{"formula": "(110)-oriented rock-salt magnesium sulphide surface", "case": "slab thickness = 5.5 Å", "xc": "PW91", "remark": "doubtful: it includes the strain energy of another functional's geometry", "surface energy γ [J/m2]": 1.04}
{"formula": "(100)-oriented tetragonal CuNaSe surface", "sg": "P4/nmm", "case": "slab thickness = 10.1 Å", "xc": "DFT (PBE)", "conduction band minimum below the vacuum level [eV]": 3.41}
{"formula": "rhombohedral ordered ZnSn₀.₅Si₀.₅O₃", "sg": "R3", "xc": "SevenNet-l3i5 (machine-learned potential)", "bulk modulus B0 [GPa]": 197}
{"formula": "hexagonal Al₃InC₃", "sg": "P6̄m2", "case": "tin atom occupying an indium lattice site (SnIn), 1 of 4 replaced", "xc": "rSCAN", "remark": "doubtful: it includes the strain energy of another functional's geometry", "substitution energy [eV]": 0.14}
{"formula": "alpha-silicon nitride", "case": "neutral nitrogen vacancy (VN) (site 4 of 4), simulation box of 28 atoms", "xc": "AM05", "total spin moment per cell [μB]": 1, "max. atomic spin moment ms [μB]": 0.053}
{"formula": "orthorhombic Ta₃CN₂", "sg": "Amm2", "xc": "PET-OMat-S (machine-learned potential)", "mean atomic volume [A^3/atom]": 11.7}
{"formula": "In2Ga2PAs3", "sg": "R3m", "case": "(11-20) surface, 6.1 Å film", "xc": "DFT-LDA", "surface energy γ [J/m2]": 0.71}
{"formula": "MoSiC2", "sg": "P3m1", "case": "(11-20) surface, 4.6 Å film", "xc": "r2SCAN meta-GGA", "work function φ [eV]": 4.62}
{"formula": "trigonal Bi₂Pb₂Te₅", "sg": "P3̄m1", "case": "neutral tellurium vacancy (VTe) (next to 6 Bi), simulation box of 36 atoms", "xc": "r²SCAN+rVV10", "average outward relaxation of the first-neighbor shell around the defect [angstrom]": -0.174, "largest host-atom relaxation distance [angstrom]": 0.597}
{"formula": "orthorhombic ordered Cu₃Sn₀.₅Si₀.₂₅Ge₀.₂₅", "sg": "Fmm2", "xc": "DFT (PBE)", "theoretical density [g/cm3]": 8.397, "average nearest-neighbor distance ⟨dNN⟩ [angstrom]": 2.587, "unit-cell parameter a [angstrom]": 8.488, "unit-cell parameter b [angstrom]": 11.06, "c [angstrom]": 9.278, "average bond length from Ge to its 12 closest atoms [angstrom]": 2.668}
{"formula": "cubic Ga₄Mn", "sg": "Im3̄m", "case": "neutral gallium antisite on the manganese site (GaMn), simulation box of 30 atoms", "xc": "DFT (PBEsol)", "density of states within about 0.4 eV of the Fermi energy [states/eV per atom]": 0.424, "DOS spin polarization near EF [%]": 8.12, "total spin moment per cell [μB]": 1.951, "max. atomic spin moment ms [μB]": 1.012}
{"formula": "(010)-oriented orthorhombic ordered Sc₀.₈Al₀.₂N surface", "sg": "Immm", "case": "slab thickness = 8.9 Å", "xc": "vdW-DF-cx", "calculated band gap [eV]": 0.35}